First-principles data

## Ca3SiO in Pm-3m, (100) surface, ending in half a plane of Ca2O over CaSi
r2SCAN results
remark: The ionisation energy lies outside the usual range, so it may be wrong
O surface-atom displacement along the outward normal, referenced to the slab center: -0.15 Å

## Fe5B6(001) surface in Cmmm, outermost layer half a layer of Fe2B4, subsurface Fe3B2
r2SCAN results
site-projected magnetic moment of the outermost Fe atoms: 2.38 μ_B

## Ti4C3N(100) surface in Pm-3m, outermost layer Ti2C2, subsurface Ti2CN
r2SCAN results
E_vac − EF: 4.13 eV

## Bi2Ge3Te6(0001) surface in R3m, outermost layer Ge, subsurface Te, Te, Ge, Te and Ge
r2SCAN+rVV10 results
E_vac − EF: 4.11 eV